First-principles data

Compound & Space group & Case & Functional & Remark & Magnetic moment [Bohr magnetons per atom] \\
\hline
Fe5PtCoNi3 & P4mm & - & PBEsol & - & 1.69 \\
Ni3FePt4 & P4/mmm & - & r2SCAN & - & 0.93 \\
PbFCl-type GdOCl & - & [001] axis strained uniaxially by -3% & GAM & - & 2.33 \\
TmMn2Ge2 & I4/mmm & +3% biaxial strain in the (110) plane, other dimensions held & PBEsol & - & 1.12 \\
Co$_2$NiCu$_3$Sn$_2$ & Pm & [001] axis strained uniaxially by -0.5% & r2SCAN & - & 0.36 \\
Mg$_2$MnN$_3$ & P$\bar{1}$ & - & HSE06 & - & 0.00 \\
Fe5Co6Ga & Cmmm & - & PBEsol & - & 1.93 \\
ScPtCo2 & P4/mmm & - & AM05 & - & 0.69 \\
NpSn3 & Pm-3m & - & PBEsol+SOC & - & 0.00 \\
Pr$_2$O$_2$Se & P$\bar{3}$m1 & with the lattice vectors of Pr$_2$O$_2$S & r2SCAN & doubtful: the cell isn't fully relaxed & 0.80 \\
La$_2$CrCu$_3$P$_4$ & P$\bar{4}$m2 & - & HSE06 & - & 0.47 \\
Ti$_2$ZrMoSe$_8$ & C2/m & +3% (100) biaxial strain, out-of-plane dimension fixed & HISS & - & 0.18 \\
LiLu$_2$RuO$_6$ & C2/m & - & r2SCAN & - & 0.30 \\
Ti2IrCo & R-3m & - & PBEsol+SOC & - & 0.00 \\
Pd$_3$Ni$_5$ & Cmmm & - & PBEsol & - & 0.55 \\
MgCoZn$_2$O$_6$ & R3 & 5 GPa & PBEsol & - & 0.30 \\